Simulation summary

According to HSE06, the (Va_O + Cu_Zn) complex in zincite (OZn) (charge +2, spin 1/2, about Cs symmetry, nucleus: Zn with 4 O at 1.94 to 2.02 Å, 2.89 Å from the atom with the most spin, mean of 2 alike) (remark: the isotropic part lacks core polarization) has a principal ⁶⁷Zn hyperfine value (smallest in size) of -0.98 MHz, a principal ⁶⁷Zn hyperfine value (middle in size) of -1.29 MHz and a principal ⁶⁷Zn hyperfine value (largest in size) of -1.64 MHz. At the HSE06 level, the point defect Li_Zn in GaInO₄Zn (P2/m) (Ga and Zn ordered in rows, charge 0, spin 1/2, about C1 symmetry, nucleus: Zn with 4 O at 1.97 to 2.03 Å, 2.03 Å from the atom with the most spin) (remark: the isotropic part lacks core polarization) shows a principal ⁶⁷Zn hyperfine value (smallest in size) of -13.0 MHz, a principal ⁶⁷Zn hyperfine value (middle in size) of -13.3 MHz and a principal ⁶⁷Zn hyperfine value (largest in size) of -15.4 MHz.